Calculated properties

barium strontium nickel oxide BaSr2NiO4 in #15 / GAM / net magnetic moment μ: 0.2 Bohr magnetons per atom
MgMnNi4Au2N2 in I4/mmm / WC (remark: not the ground state) / net magnetic moment μ: 0.4 Bohr magnetons per atom
intermetallic MnCoPtAu in #47 / GGA-PBEsol (remark: not the ground state; doubtful: the run may have ended in a false, metastable or unconverged electronic or spin state) / net magnetic moment μ: 0.4 Bohr magnetons per atom
intermetallic V2MoFe in #225, fixed V2CrFe cell / revTPSS / net magnetic moment μ: 0.0 Bohr magnetons per atom
intermetallic Fe2CoNi5 in #10 / r2SCAN meta-GGA / net magnetic moment μ: 1.4 Bohr magnetons per atom
titanium nickel germanide TiNiGe in #187, fixed TiIrGe cell / AM05 (remark: doubtful) / net magnetic moment μ: 0.0 Bohr magnetons per atom
intermetallic TiPtCoAl in #216 / GGA-PBEsol (remark: not the ground state) / net magnetic moment μ: 0.4 Bohr magnetons per atom
vanadium iron fluoride VFeF6 in #148 / MS-PBEl / net magnetic moment μ: 0.4 Bohr magnetons per atom
manganese orthovanadate in #2, fixed Zn3V2O8 cell / GGA-PBEsol / net magnetic moment μ: 1.2 Bohr magnetons per atom
sodium cobalt tin oxide Na2CoSnO4 in #10 / GGA-PBEsol / net magnetic moment μ: 0.4 Bohr magnetons per atom
barium scandium ruthenium oxide Ba2ScRuO6 in #225 / vdW-DF-cx+U (remark: not the ground state) / net magnetic moment μ: 0.3 Bohr magnetons per atom
barium lanthanum manganese oxide BaLaMnO4 in #107 / MGGAC / net magnetic moment μ: 0.6 Bohr magnetons per atom
L12 TiCo3 in Pm-3m, +0.75% biaxial strain in the (001) plane / SOGGA / net magnetic moment μ: 0.6 Bohr magnetons per atom
intermetallic FeIr4 in #166 / r²SCAN+rVV10 / net magnetic moment μ: 0.6 Bohr magnetons per atom
MnSbO2I in #11, fixed CdSbO2I cell / DFT-LDA / net magnetic moment μ: 1.0 Bohr magnetons per atom
manganese indium gallium carbide Mn6InGaC2 in #225, under uniaxial strain of -2% in the [001] direction / HISS / net magnetic moment μ: 2.4 Bohr magnetons per atom
intermetallic HfZr2Co6Sn3 in #71 / rVV10 / net magnetic moment μ: 0.5 Bohr magnetons per atom
intermetallic PtNi5 in #123 / DFT-LDA / net magnetic moment μ: 0.6 Bohr magnetons per atom
BaVNiP2 in I-4m2, +1.6% biaxial strain in the (110) plane, other dimensions held / mTASK / net magnetic moment μ: 0.2 Bohr magnetons per atom
Ru2Co2Ni in P2/m, -3% biaxial strain in the (001) plane, other dimensions held / HSE06 hybrid DFT / net magnetic moment μ: 1.3 Bohr magnetons per atom
FeTe in Fm-3m / rVV10 (remark: not the ground state) / net magnetic moment μ: 1.4 Bohr magnetons per atom
intermetallic VAu3 in #139 / DFT-LDA (remark: not the ground state) / net magnetic moment μ: 0.5 Bohr magnetons per atom
gadolinium carbide Gd3C in #71 / r2SCAN meta-GGA / net magnetic moment μ: 6.0 Bohr magnetons per atom
intermetallic Ni5In in #189 / GGA-PBEsol / net magnetic moment μ: 0.2 Bohr magnetons per atom
MgMnPt2 in Pmmm, at 3 GPa / HSE12 / net magnetic moment μ: 0.0 Bohr magnetons per atom
Mn3Pb in P63/mmc / HSE06 hybrid DFT / net magnetic moment μ: 3.2 Bohr magnetons per atom
intermetallic MnTlAl2 in #139 / r2SCAN meta-GGA (remark: not the ground state) / net magnetic moment μ: 0.8 Bohr magnetons per atom
lanthanum manganese cobalt germanide La2MnCo3Ge4 in #21 / GGA-PBEsol (remark: doubtful) / net magnetic moment μ: 0.1 Bohr magnetons per atom
sodium molybdenum thallium fluoride NaMoTl2F6 in #225 / DD-r²SCANH / net magnetic moment μ: 0.3 Bohr magnetons per atom
intermetallic NbRhCo4 in #216 / r²SCAN+SOC / net magnetic moment μ: 1.2 Bohr magnetons per atom
intermetallic FeIr3 in #123, +1.2% equibiaxial strain in (110) / DFT-LDA / net magnetic moment μ: 0.0 Bohr magnetons per atom
intermetallic Ta5Fe in #123 / DFT-LDA / net magnetic moment μ: 0.0 Bohr magnetons per atom